DFT results

the reaction Ir(EtCp)(cod)* + O* → Ir(cyclo[CH2CH2CHCHCH2CHCHCH])(EtCp)* + OH* on Ir(100) (cod: 1,5-cyclooctadiene) was studied in rev-vdW-DF2, where its dTS(C-H), breaking bond equals 1.36 angstrom, its H-O bond length in the transition state (forming bond) equals 1.35 angstrom, its magnitude of the imaginary frequency at the transition state in the rigid-slab approximation equals 1487 cm^-1, its net Bader charge of the adsorbate at the transition state equals -0.22 e and its ΔZPE‡ (forward) equals -0.17 eV.
Within rev-vdW-DF2, the reaction cyclo[CH2CH2CHCHCH]* → CpH* + H* on Mo/Si-terminated tetragonal MoSi2(110) is found to have a dTS(C-H), breaking bond of 1.67 angstrom, a magnitude of the imaginary frequency at the transition state in the rigid-slab approximation of 703 cm^-1, a net Bader charge of the adsorbate at the transition state of -1.57 e and a ΔZPE‡ (forward) of -0.09 eV.
Within rev-vdW-DF2, the surface dissociation step CH₂C(CH)CH₂* + * → CH₂C(C)CH₂* + H* on Al/Ru-terminated RuAl(110) is found to have a dTS(C-H), breaking bond of 1.61 angstrom, a magnitude of the imaginary frequency at the transition state in the rigid-slab approximation of 759 cm^-1, a net Bader charge of the adsorbate at the transition state of -1.23 e and a ΔZPE‡ (forward) of -0.09 eV.
CH₃CH₂CH₂CH(a) → CH₃CH₂CH₂C(a) + H(a) on the Al-terminated (101̄1) face of Ni₂Al₃ was studied in rev-vdW-DF2, where its dTS(C-H), breaking bond equals 1.62 angstrom, its magnitude of the imaginary frequency at the transition state in the rigid-slab approximation equals 1042 cm^-1, its net Bader charge of the adsorbate at the transition state equals -2.11 e and its ΔZPE‡ (forward) equals -0.15 eV.
Within rev-vdW-DF2, the reaction Cu(Me-amd)* → Cu(CH3NC(CH3)NCH2)* + H* on Al/Cu-terminated η2-CuAl(001) (axes b < c < a) (Me-amd: N,N'-dimethylacetamidinate) (remark: the barrier may be too low, as DFT didn't follow the whole path) is found to have a dTS(C-H), breaking bond of 2.39 angstrom, a magnitude of the imaginary frequency at the transition state in the rigid-slab approximation of 72 cm^-1, a net Bader charge of the adsorbate at the transition state of -1.55 e and a ΔZPE‡ (forward) of -0.18 eV.
the reaction Rh(acac)(cod)* → Rh(cyclo[CCH2CH2CHCHCH2CH2CH])(acac)* + H* on Rh(211) precovered with 4.5 Si per nm² (1.78 nm² cell, acac: acetylacetonate, cod: 1,5-cyclooctadiene) was studied in rev-vdW-DF2, where its dTS(C-H), breaking bond equals 1.51 angstrom, its magnitude of the imaginary frequency at the transition state in the rigid-slab approximation equals 858 cm^-1, its net Bader charge of the adsorbate at the transition state equals -1.03 e and its ΔZPE‡ (forward) equals -0.21 eV.
the reaction Mo((CH3)3CN)2Cl2* → Mo(CH3C(CH2)(CH3)N)((CH3)3CN)Cl2* + H* on Mo(110) precovered with 5.7 CH3 per nm² (slab cell with a surface area of 1.75 nm²) was studied in rev-vdW-DF2, where its dTS(C-H), breaking bond equals 1.64 angstrom, its magnitude of the imaginary frequency at the transition state in the rigid-slab approximation equals 927 cm^-1, its net Bader charge of the adsorbate at the transition state equals -2.15 e and its ΔZPE‡ (forward) equals -0.18 eV.